Simulation summary

## CoAl3 [Pm-3m]
DFT (LDA) results
E_f: -0.24 eV atom⁻¹
experiment: CoAl3 (phase not stated): formation enthalpy -36.4 kcal/mol (298 K)

## ordered K₀.₅Li₀.₅Ta₀.₅Nb₀.₅O₃ [R3]
MACE-MPA-0 (machine-learned potential) results
E_f: -2.69 eV atom⁻¹

## MnFePd6 [P4/mmm]
DFT (PBEsol) results
E_f: -0.16 eV atom⁻¹

## ordered W₀.₅Mo₀.₅ [Cmmm]
PET-MAD-S 1.6 (machine-learned potential) results
E_f: -0.01 eV atom⁻¹

## Cs2TeI6 [Fm-3m]
MACE-MPA-0 (machine-learned potential) results
E_f: -1.00 eV atom⁻¹

## HfTa [P4/mmm]
DFT (PBE) results
E_f: 0.20 eV atom⁻¹

## La₂FeAlO₆ [P4/mmm]
DFT (PBEsol) results
remark: doubtful: it includes the strain energy of another functional's geometry
E_f: -2.95 eV atom⁻¹

## InScAl₄N₆ [P3m1]
DFT (PBEsol) results
E_f: -1.22 eV atom⁻¹

## AuPd₄In₃ [P-6m2]
PET-OMat-S (machine-learned potential) results
E_f: -0.03 eV atom⁻¹

## KNaWCl₆ [F-43m]
revPBE results
remark: doubtful: it includes the strain energy of another functional's geometry
E_f: -1.14 eV atom⁻¹

## Zr4As5P3 [Pm]
revPBE results
remark: doubtful: it includes the strain energy of another functional's geometry
E_f: -0.84 eV atom⁻¹

## Pb₂NbSnSe₆ [P4/mmm]
vdW-DF-C09 results
remark: doubtful: it includes the strain energy of another functional's geometry
E_f: -0.23 eV atom⁻¹

## HfSnO₄ [I4₁md]
optB86b-vdW results
remark: doubtful: it includes the strain energy of another functional's geometry
E_f: -2.79 eV atom⁻¹

## TiIr₃O₈ [Cmmm]
DFT (PBE) results
E_f: -1.33 eV atom⁻¹

## Cs₂CuInI₆ [Fm-3m]
PET-MAD-S 1.6 (machine-learned potential) results
E_f: -1.14 eV atom⁻¹

## PbZrO₃ [Pnma]
DFT (PBE) results
E_f: -2.48 eV atom⁻¹

## ordered ZrS₁.₇₅Se₀.₂₅ [P3m1]
DFT (LDA) results
remark: doubtful: it includes the strain energy of another functional's geometry
E_f: -1.65 eV atom⁻¹

## ordered MoSSe₀.₅Te₀.₅ [P3m1]
PET-OMAD-S (machine-learned potential) results
remark: doubtful: it includes the strain energy of another functional's geometry
E_f: -0.70 eV atom⁻¹

## PbAgOF [P4/nmm]
SevenNet-0 (machine-learned potential) results
E_f: -0.95 eV atom⁻¹

## IrPdCo₂Ge₄ [Pm]
DFT (PBE) results
E_f: -0.27 eV atom⁻¹

## RhCo [R-3m]
DFT (LDA) results
remark: doubtful: it includes the strain energy of another functional's geometry
E_f: 0.12 eV atom⁻¹

## ordered ScGa₀.₅Al₀.₅O₃ [R3]
DFT (PBE) results
E_f: -2.92 eV atom⁻¹

## Ba3ZrNb2O9 [P4/mmm]
DFT (r2SCAN) results
E_f: -3.32 eV atom⁻¹

## TaNbC [P3m1], P3m1 configuration, 17% heteroatomic pairs
DFT (r2SCAN) results
E_f: -0.67 eV atom⁻¹